Calculated properties

Formula & Space group & Case & Theory & Result \\
\hline
Cd2HgZnSe4 & P3m1 & - & r²SCAN & formation energy -0.6 eV/atom \\
HfSTe & - & two-dimensional (2D) nanosheet, under an in-plane biaxial strain of +2.25% & HSE06@PBE & calculated smallest direct gap 1.609 eV \\
AlInO3 & R3m, No. 160 & under biaxial strain of -0.75% in the (10-10) plane & MACE-MPA-0 (machine-learned potential) & volume 11 Å³/atom \\
ordered W0.75Mo0.25O3 & I4mm, No. 107 & under 3 GPa pressure & PBEsol & lattice constant a 7.496 Å; lattice constant c 7.801 Å; density 6.361 g/cm³; mean distance to the nearest neighbour 1.823 Å; shortest distance from Mo to its first shell of neighbours 1.735 Å; longest distance from Mo to its first shell of neighbours 1.885 Å \\